Computed values

## hydroxylated monoclinic ZrO2(-111) with 2.3 terminal OH, 2.3 bridging OH and 2.3 H2O per nm², reaction O-H* + Sn(NMe2)4 → O-Sn(NMe2)3* + HNMe2 (first ligand exchange), 1.33 nm² surface cell
RPBE//r2SCAN+rVV10 results
remark: r2SCAN+rVV10 missed its lab check on barriers; a barrierless path may exist; a lower path may exist; the path ends above the lowest product, and the step's own rise may be far lower
overall activation energy, largest rise from any state to a later one, with desorption included: 0.98 eV

## outward hopping of atomic Cl at the Cu(100) facet, 1.7 chlorine atoms per square nanometre, from its most stable site 2.15 to 4.3 Å down to its most stable site on the surface
RPBE on rescaled rev-vdW-DF2 geometries results
remark: not checked against measurements; metastable, as a structure with a displaced host atom lies over 1 eV lower; a lower route may have been missed; the saddle leads to a state with a displaced host atom
overall electronic energy barrier (w/o ZPVE): 0.08 eV